Simulation summary

rutile (titanium dioxide), Ga$_{Ti}$-Mg$_{Ti}$ complex
functional: HSE06 hybrid DFT
remark: sensitive to the host's soft mode; Ga_Ti–Mg_Ti(0) may not be converged
metastable transition level above valence band (+1/0): 0.11 eV
metastable transition level below conduction band (+1/0): 3.27 eV
metastable transition level above valence band (0/-1): 0.44 eV
metastable transition level below conduction band (0/-1): 2.94 eV